Simulation summary

| crystal | space group | case | theory | magnetic moment per atom [μ_B/atom] |
|---|---|---|---|---|
| FePt2Ni | P4/mmm | +1.5% biaxial strain in the (001) plane, other dimensions held | LDA | 1.16 |
| Y2RuCo3 | R-3m | - | MS2 | 0.65 |